Simulation summary

r2SCAN ΔSCF predicts that a Zn atom (neighbours O at 1.93, 1.99 and 2.04 Å; H at 1.76 Å; nearest metal Zn at 3.02 Å; 1.76 Å from the defect) at an O vacancy holding two H (charge +2; as one H on metal and a hydroxyl; the missing O was bonded to 1 In, 1 Ga and 1 Zn; nearest metals Zn at 1.9 Å, In at 2.1 Å, Ga at 2.7 Å, Zn at 3.4 Å and Zn at 3.4 Å) in low-density non-crystalline InGaZnO4 (mass density 5.53 g/cm³) (remark: not checked against measurements; a learned potential made the glass; without the cell's charged background, about 0.2 eV higher per unit of positive charge) has a Zn 2p core-level binding energy shift relative to the Zn average in the defect-free film of 0.62 eV.